{"compound": "bilayer with PtSe₂ below and SnSSe above, AbC CaB stacking, SnSSe layered Se-Sn-S from the bottom", "system": "stacking notation starts at the bottom, capitals mark anions, common in-plane lattice imposed on the layers", "method": "optB86b-vdW", "remark": "not checked against measurements", "electrostatic potential difference (vacuum above minus vacuum below) [mV]": -270.3}
{"compound": "gas-phase ion-pair formation e⁻ + Ni(dmae)2 → Ni(dmae)⁻ + dmae⁺ (rearranged) + e⁻", "system": "dmae: 2-dimethylaminoethoxo", "method": "B2GP-PLYP-D3(BJ)//ωB97X-D3(BJ)", "remark": "not checked against measurements; a ground state's spin is unsure; an electronic state is unsure", "reaction threshold energy from thermochemistry at 0 K [eV]": 9.37}
{"compound": "4H-carborundum", "space_group": "No. 186", "system": "pair made of an arsenic-on-silicon substitution and a chlorine-on-carbon substitution, on h-site C and h-site Si, spin moment 0 μB for charge +2 and 1 μB for charge +1, metastable state at charge +2", "method": "r2SCAN", "remark": "depends on the cell's size", "configuration coordinate displacement ΔQ for the +2/+1 transition [amu^½ Å]": 1.38, "maximum displacement of any atom between the q = +2 and q = +1 geometries [Å]": 0.24}
{"compound": "N replacing O near the interface between an Al₂O₃ overlayer and GaN(0001)", "system": "a-Al₂O₃/GaN(000-1) N-face, interface 2, 4.6 Å into the a-Al₂O₃, site bonded to 3 Al", "method": "HSE06", "remark": "one site in one model", "net spin moment of the cell at charge +1 [μ_B]": 2, "N–Al bond length, the shortest bond of the N atom, in charge state +1 [Å]": 1.935, "IAO partial charge on N (charge state +1) [e]": -0.31, "Hirshfeld spin moment of the N atom carrying the most spin, charge state +1 [μ_B]": 1.61}
{"compound": "one V atom on suspended single-layer 1H-WS₂ with a vacancy cluster of one W plus three nearest-neighbour S atoms, cut from the top face", "system": "adsorption from the upper side, relaxed", "method": "r2SCAN+rVV10", "remark": "this method missed its lab check", "height above the mid-plane of the sheet [Å]": -0.19}
{"compound": "interstitial In near the interface of amorphous HfO2 on amorphous InGaZn4O7", "system": "4.4 Å into the amorphous InGaZn4O7 from interface 1, bonded to 5 O at charge +3", "method": "r2SCAN", "remark": "one site in one model; shallow levels aren't counted; includes a wider rearrangement of the stack; the defect moves or rebonds away from this site", "only stable charge state within the gap of amorphous InGaZn₄O₇ [e]": 3}
{"compound": "Ti (titanium)", "space_group": "No. 194", "system": "argon at an interstitial site, Ar partial pressure 1 bar, compound phases not considered", "method": "r2SCAN", "remark": "not checked against measurements", "log10 of the equilibrium concentration of dissolved Ar in atoms per host atom at 100 °C": -90.0, "log10 of the equilibrium concentration of dissolved Ar in atoms per host atom at 400 °C": -53.0, "log10 of the equilibrium concentration of dissolved Ar in atoms per host atom at 800 °C": -35.8}
{"compound": "the gas-phase ligand exchange Rh(Me-amd)(CO)2 + SiH3N(CH3)2 → Rh(N(CH3)2)(CO)2 + SiH3N(C(CH3)(NCH3))(CH3)", "system": "Me-amd: N,N'-dimethylacetamidinate", "method": "transition-state theory with Eckart tunneling on ωB97M-V//ωB97X-D3(BJ)", "remark": "not checked against measurements; in ωB97M-V at 300 °C it's limited by the products' separation, so only an upper bound", "base-10 logarithm of the limiting high-pressure rate constant k_∞ in cm³ molecule⁻¹ s⁻¹ at 100 °C": -25.7, "base-10 logarithm of the limiting high-pressure rate constant k_∞ in cm³ molecule⁻¹ s⁻¹ at 200 °C": -22.2, "base-10 logarithm of the limiting high-pressure rate constant k_∞ in cm³ molecule⁻¹ s⁻¹ at 300 °C": -19.9, "base-10 logarithm of the limiting high-pressure rate constant k_∞ in cm³ molecule⁻¹ s⁻¹ at 400 °C": -18.5}
{"compound": "the reaction Zr(CH3O)(MeCp)(CH3)* → Zr(CH3O)(MeCp)* + CH3* on Al-terminated D023-ZrAl3(110)", "method": "harmonic transition-state theory on RPBE//rev-vdW-DF2", "lg(k_fwd/s⁻¹) at 200 °C": 10.5, "lg(k_fwd/s⁻¹) at 300 °C": 11.0, "lg(k_fwd/s⁻¹) at 400 °C": 11.4, "300 °C reverse rate constant per site at unit coverages, log10(k/s⁻¹)": 5.6}
{"compound": "elementary step CH₃NCH₂* + * → CH₂NCH₂* + H* on Pt(111)", "method": "harmonic transition-state theory on rev-vdW-DF2", "remark": "this method missed its lab check on barriers", "lg(k_fwd/s⁻¹) at 200 °C": 6.7, "lg(k_fwd/s⁻¹) at 300 °C": 7.9, "lg(k_fwd/s⁻¹) at 400 °C": 8.7, "300 °C reverse rate constant per site at unit coverages, log10(k/s⁻¹)": 6.7, "log10 of the reactive uptake coefficient per gas-surface collision at T = 300 °C": 0.0}
{"compound": "monoclinic zirconium oxide", "system": "pair made of a calcium-on-zirconium substitution and a titanium-on-zirconium substitution, charge -1, spin 1/2, about C1 symmetry, nucleus: O with 3 Zr at 2.06 to 2.15 Å, 2.74 Å from the atom with the most spin", "method": "DD-PBE0 on HSE06 geometries", "remark": "this charge is never the stable one", "Fermi contact hyperfine coupling a_iso of ¹⁷O [MHz]": -3.83, "¹⁷O anisotropic HFCC A_aniso (A∥ = A_iso + 2A_aniso) [MHz]": -3.64, "electric quadrupole interaction constant eQV_zz/h of O-17 [MHz]": -0.56, "local spin population from Voronoi analysis [electrons]": 0.020}
{"compound": "gas-phase dissociation WCl5(OSiMe3) → WCl4(OSiMe3) + Cl", "method": "PBE0-D3(BJ)//ωB97X-D3(BJ)", "remark": "not checked against measurements", "dissociation energy at 0 K [eV]": 2.27}
{"compound": "rhombohedral lanthanum aluminum oxide", "space_group": "No. 167", "system": "tantalum-on-aluminum substitution, dopant-favourable growth limit, (Δμ_Ta, Δμ_Al) = (0, -1.61) eV with respect to the elements", "method": "r2SCAN with HSE06 band edges", "remark": "not checked against measurements", "formation energy at the VBM for charge state +2 [eV]": -6.73, "defect formation energy with E_F halfway between the VBM and CBM [eV]": -1.41}
{"compound": "clean Al(111) surface", "system": "band of the antisymmetric C-H stretch of CH3 bonded to N (mixed with the symmetric C-H stretch of CH3 bonded to N; the lower in wavenumber of 2 such; 6 modes per cell) at the reacting site after the step Hf(NMe2)4 → Hf(NMe2)3* + NMe2*, computational cell 1.1 nm² in area", "method": "r2SCAN+rVV10", "remark": "the product may have lower forms", "mean bond length ⟨r⟩ of the stretching bonds [Å]": 1.103, "bond-parallel Cartesian force constant k_∥ between the two bonded atoms [eV/Å²]": 27.0}
{"compound": "a-In-Ga-O (cation ratio In:Ga = 3:1)", "system": "In atom (bonded to 5 O; to 6 O without the defect; 2.58 Å from the defect) at an O vacancy holding one H (charge +1; as H on metal; the missing O was bonded to 3 In and 1 Ga; nearest metals In at 2.0 Å, In at 2.4 Å, Ga at 2.5 Å, In at 2.6 Å and In at 2.8 Å)", "method": "LAK on r2SCAN geometries", "remark": "such values missed their lab check, which had only other elements; a learned potential made the glass; includes a lasting rearrangement of the glass; the sign means little, as η is near 1", "¹¹⁵In quadrupolar coupling constant C_Q [MHz]": -254}
{"compound": "β-Si₃N₄(0001) functionalized with NH₂ at 6.0/nm² and NH at 6.0/nm²", "system": "band of the Si-N stretch of NH2 bonded to Si (mixed with the motion of the slab's own bonds; 6 modes per cell) at the reacting site after the step N-H* + MoF6 → N-MoF5* + HF, computational cell 1.5 nm² in area", "method": "PBEsol", "remark": "not checked against measurements; other bonds also changed, which the equation doesn't show; the product may have lower forms; rough, from few k-points", "IR band intensity per simulation cell (sum over both field directions parallel to the surface) [km/mol]": 820}